| formula | space group | case | functional | result |
|---|---|---|---|---|
| RbBe2BO3F2 | R32, rhombohedral | -3.6% biaxial strain in the (0001) plane, other dimensions held | PET-OMat-S+D3(BJ) (machine-learned potential) | strain energy per atom 30.69 meV atom⁻¹; mean in-plane stress σ_∥ (positive = tensile) -11.71 GPa |
| B3 AlP | - | -4.5% uniaxial strain along [110], other dimensions held | r²SCAN+D3(BJ) | strain energy per atom 23.38 meV atom⁻¹; uniaxial stress σ (positive in tension) -8.432 GPa |
| SiGe | P-6m2, hexagonal | -1% uniaxial strain along [11-20] | Tersoff (force field) | strain energy per atom 0.969 meV atom⁻¹; uniaxial stress σ (positive in tension) -1.451 GPa |
| cerium telluride CeTe | Fm-3m, cubic | +1.5% biaxial strain in the (001) plane | CHGNet 0.3.0 (machine-learned potential) | strain energy per atom 5.063 meV atom⁻¹; mean in-plane stress σ_∥ (positive = tensile) 1.554 GPa |